Calculations on the etch step (*O)3Si(OH) + HF(g) → (*O)3SiF + H2O(g) (HF replacing OH) on amorphous SiO2 with a free OH density of 1.4 nm⁻² (at the Si atom initially coordinated to four O atoms at 1.62, 1.63, 1.65 and 1.66 Å, breaking the 1.62 Å bond, 1.45 nm² supercell) with HSE06-D3(BJ)//r2SCAN+rVV10 (remark: not checked against measurements; one patch of a glass that a learned potential made; one site of one small amorphous model; the surface is metastable, as it has a lower form) yield an energy change on adsorption of the intact reactant (negative if bound) of -0.43 eV, a ΔE_rxn with reactants and products at infinite separation of -0.36 eV, a ΔE_rxn from isolated reactants to adsorbed products (before desorption) of -0.41 eV and a desorption energy E_des of the volatile product of 0.05 eV.
Calculations on the etch step (*Si)GeH2F + HCl(g) → *SiH + GeH2ClF(g) (HCl breaking the last Ge-Si back bond) on H/Si(111) at a coverage of one H on every top-layer Si atom (lateral cell size: 1.15 nm²) with HSE06-D3(BJ)//r2SCAN+rVV10 with a CCSD(T) cluster correction (remark: not checked against measurements) yield an energy change on adsorption of the intact reactant (negative if bound) of -0.29 eV, a ΔE_rxn with reactants and products at infinite separation of -0.20 eV, a ΔE_rxn from isolated reactants to adsorbed products (before desorption) of -0.42 eV and a desorption energy E_des of the volatile product of 0.21 eV.